{"compound": "LiCaMgAl2SbTe4", "space_group": "P1", "method": "r2SCAN+rVV10", "ρ [g/cm³]": 3.83, "formation energy ΔEcp relative to the most competing phases [meV atom⁻¹]": 134, "cohesive energy (E_coh) [eV atom⁻¹]": 3.43}
{"compound": "Nd3ZnAlO7", "space_group": "P63", "method": "r2SCAN", "remark": "4f moments left out", "magnetization M [Bohr magnetons per atom]": 0.00}
{"compound": "Zr3Hg2C2", "space_group": "R-3m", "method": "r2SCAN", "formation energy [eV atom⁻¹]": -0.74}
{"compound": "YSc2", "space_group": "P6/mmm", "method": "r2SCAN", "maximum magnetic moment on an individual atom [Bohr magnetons]": 0.32, "net magnetization [T]": 0.00, "spin polarization ratio at the Fermi energy (absolute value) [%]": 0.00, "energy change from FM to the most stable non-FM ordering [meV per magnetic atom]": -23}
{"compound": "SnIr2Te2Se", "space_group": "P2_1", "system": "(001) slab", "method": "r2SCAN", "remark": "on (001), C next to Ir, H to Ir and Sn", "EFS(CH4 dissociation, adjacent fragments, r²SCAN) [eV]": 0.11}
{"compound": "Li2Sc2Hf2N5", "space_group": "P-3m1", "method": "r2SCAN", "compression modulus [GPa]": 182}
{"compound": "lanthanum disilicate (La2Si2O7)", "space_group": "C2/m", "method": "r2SCAN", "ρ [g/cm³]": 4.58, "formation energy ΔEcp relative to the most competing phases [meV atom⁻¹]": 62, "cohesive energy (E_coh) [eV atom⁻¹]": 6.80, "experiment": "La2Si2O7 (type G (pseudo-orthorhombic, P21/n), P21/c): density 4.71 g/cm³ (powder, X-ray density)"}
{"compound": "beta-bismuth arsenate", "system": "(101) slab", "method": "r2SCAN", "E_vac − E_VBM [eV]": 6.61}
{"compound": "Ag2Hg2PdF18", "space_group": "P-3", "system": "(0001) slab", "method": "r2SCAN+rVV10", "ionisation potential from a semi-local functional [eV]": 10.57, "electron affinity (semilocal DFT) [eV]": 9.09}
{"compound": "Na3CdSbO5", "space_group": "P-1", "method": "r2SCAN", "shear modulus μ [GPa]": 52, "Young's modulus E [GPa]": 130}
{"compound": "RbLuO2", "space_group": "P6_3/mmc", "method": "r2SCAN+rVV10", "magnetization M [Bohr magnetons per atom]": 0.00}
{"compound": "HfTeS", "space_group": "Pnma", "method": "HSE06", "calculated band-gap energy [eV]": 0.39}
{"compound": "Mg2PtGa", "space_group": "Fm-3m", "system": "(111) surface", "method": "r2SCAN", "specific surface energy [J/m^2]": 0.72}
{"compound": "Cd3Sb2Br6", "space_group": "R-3m", "method": "vdW-DF3-opt2", "atomic volume [A^3/atom]": 30.0}
{"compound": "TmRh2Ge2", "space_group": "I4/mmm", "system": "(105) slab", "method": "r2SCAN", "vacuum work function [eV]": 4.10}
{"compound": "mercuric chromate (HgCrO4)", "space_group": "I4_1/amd", "method": "r2SCAN+U", "ρ [g/cm³]": 6.49, "formation energy ΔEcp relative to the most competing phases [meV atom⁻¹]": 56, "experiment": "HgCrO4 (monoclinic): density 6.06 g/cm³ (298 K)"}